Computed values

KTaO3/Sr0.5Pb0.5ZrO3 on Ba0.5Ca0.5Zr0.5Sn0.5O3(001); a dielectric-dependent hybrid + SOC; valence band offset (KTaO₃ relative to Sr₀.₅Pb₀.₅ZrO₃) -0.869 eV; calculated energy gap of KTaO₃ 3.598 eV; calculated energy gap of Sr₀.₅Pb₀.₅ZrO₃ 4.219 eV
TaRh₃/BeTe (110) Schottky contact; r2SCAN with HSE06 band edges (remark: this method failed its lab check); Schottky barrier Φn 2.31 eV; Schottky barrier Φp 0.10 eV
monolayer WSSe (Se side down) on Au(110); r2SCAN+rVV10 with HSE06 band edges (remark: this method failed a lab check: a barrier's change between two contacts, against spectra); Schottky barrier Φn 0.912 eV; Schottky barrier Φp 1.018 eV
Fd-3m Co3O4(111) on Cm ScAl3N4(010) [wurtzite (11-20)]; r2SCAN+rVV10; work per unit area to separate the interface into two free surfaces 1.96 J/m^2; shortest film–substrate distance 1.91 Å; interfacial dipole shift -0.13 eV
Cmcm ScSi(010) on C2/m Ga2O3(100); r2SCAN+rVV10; shortest film–substrate distance 2.15 Å; interfacial dipole shift -1.26 eV
CuAl/InP (110) Schottky contact; r2SCAN with HSE06 band edges (remark: this method failed its lab check); Schottky barrier Φn 0.24 eV; Schottky barrier Φp 1.10 eV
cubic BaO (100)/rhombohedral Th₃N₄ (0001) heterojunction; r2SCAN+rVV10 with HSE06 band edges; valence band offset (BaO relative to Th₃N₄) -1.40 eV; conduction band offset (BaO relative to Th₃N₄) -0.41 eV
F-43m InAs(100) on P4/nmm SnO(001); r2SCAN+rVV10; work per unit area to separate the interface into two free surfaces 0.27 J/m^2; shortest film–substrate distance 3.29 Å; interfacial dipole shift 0.43 eV
Cu (111)/Sr-terminated SrHfO₃ (010) (orthorhombic perovskite type) interface; r2SCAN+rVV10 (remark: this method failed a lab check: a work of adhesion's change between two substrates); reversible work per unit area to separate the interface into two free surfaces 1.13 J/m^2; min(W_sep, 2γ_metal) 1.13 J/m^2; contact angle θ 113 degrees
MoSi2N4 on BiI3; r2SCAN+rVV10; binding energy per unit area 13.55 meV/Å²; interface spacing 3.534 Å; dipole-induced potential step at the interface -0.063 eV
monoclinic TaSb₂ (20-1)/SiC (110) [F-43m] interface; r2SCAN+rVV10 with HSE06 band edges (remark: this method failed a lab check: a barrier's change between two metals on one substrate); Schottky barrier Φn 0.56 eV; Schottky barrier Φp 1.66 eV
cubic AlP (110)/tetragonal ZnGeAs₂ (110) heterojunction; r2SCAN+rVV10 with dielectric-dependent hybrid r2SCAN band edges (remark: not checked against measurements); valence band offset (AlP relative to ZnGeAs₂) -1.41 eV; conduction band offset (AlP relative to ZnGeAs₂) 0.16 eV